DFT results

compound & symmetry & system & method & remark & ¹³⁹La isotropic hyperfine coupling constant [MHz] & ¹³⁹La dipolar hyperfine term A_dip (A∥ = A_iso + 2A_dip) [MHz] \\
\hline
hexagonal La2O3 & P-3m1 & Y_{La}–Al_{La} pair, charge -1, spin 1/2, about Cs symmetry, nucleus: La with 7 O at 2.34 to 2.74 Å, 3.98 Å from the atom with the most spin, mean of 2 alike & HSE06 & the isotropic part lacks core polarization & 21.4 & -0.39 \\